Calculated properties

[ωB97X-D3(BJ)] abstraction RhCl(CO)₂(g) + CH₃(g) → Rh(CO)₂(g) + CH₃Cl(g): Hirshfeld partial charge on the Rh atom of the first product = 0.03 e, d(C–Cl) of the new bond in the second product = 1.77 angstrom, Mayer bond order of the new C-Cl bond in the second product = 0.97, Hirshfeld atomic charge of C in the second reaction product = -0.08 e
[ωB97X-D3(BJ)] abstraction RhCl(PF₃)₂(g) + SiCl₃(g) → Rh(PF₃)₂(g) + SiCl₄(g): Hirshfeld partial charge on the Rh atom of the first product = 0.07 e, d(Si–Cl) of the new bond in the second product = 2.02 angstrom, Mayer bond order of the new Si-Cl bond in the second product = 1.25, Hirshfeld atomic charge of Si in the second reaction product = 0.34 e